{"compound": "Li4AgAuSb2", "space_group": "P-4m2", "system": "SL with (m, n) = (1, 1)", "method": "PBEsol", "computed bandgap energy [eV]": 0.00}
{"compound": "ordered AgAl0.5Ga0.5S2", "space_group": "P3m1", "system": "SL with (m, n) = (2, 2)", "method": "PBEsol", "computed bandgap energy [eV]": 0.79}
{"compound": "Nb2CoIrSi2", "space_group": "P-4m2", "system": "SL with (m, n) = (2, 2)", "method": "PBEsol", "computed bandgap energy [eV]": 0.51}
{"compound": "Mn2CoRhZn4", "space_group": "P4/mmm", "system": "SL with (m, n) = (1, 1)", "method": "HSE06", "computed bandgap energy [eV]": 0.00}
{"compound": "EuHCl", "space_group": "P4/nmm", "method": "HSEsol", "computed bandgap energy [eV]": 1.65}
{"compound": "Co2ZrSiGe", "space_group": "Cmmm", "system": "1 + 1 superlattice", "method": "WC", "computed bandgap energy [eV]": 0.00}
{"compound": "NiSiGe", "space_group": "P4/nmm", "system": "SL with (m, n) = (1, 1)", "method": "HSE06", "computed bandgap energy [eV]": 0.00}
{"compound": "NbMoRu2Co2", "space_group": "P-6m2", "system": "SL with (m, n) = (1, 1)", "method": "LDA", "computed bandgap energy [eV]": 0.00}
{"compound": "ScSeF", "space_group": "P4/nmm", "method": "HSE06", "computed bandgap energy [eV]": 1.31}
{"compound": "ScCu2Ag2Sn", "space_group": "Imm2", "system": "SL with (m, n) = (1, 1)", "method": "r2SCAN", "computed bandgap energy [eV]": 0.00}
{"compound": "AgC2N3", "space_group": "Cmcm", "method": "PBEsol+D3(BJ)", "computed bandgap energy [eV]": 3.02}
{"compound": "SrMgPH", "space_group": "P-6m2", "method": "HSE06", "remark": "doubtful: the cell's symmetry or starting geometry may have kept it from a lower structure", "computed bandgap energy [eV]": 2.32}
{"compound": "U2SbAsSe2", "space_group": "P-4m2", "system": "SL with (m, n) = (1, 1)", "method": "HSE06", "computed bandgap energy [eV]": 0.00}
{"compound": "ZrNiCuAl", "space_group": "P-3m1", "method": "vdW-DF-cx", "computed bandgap energy [eV]": 0.00}
{"compound": "CaCoAuSi2", "space_group": "I-4m2", "method": "PBEsol", "computed bandgap energy [eV]": 0.00}
{"compound": "SnZnSSe", "space_group": "P3m1", "method": "M06-HF", "computed bandgap energy [eV]": 5.73}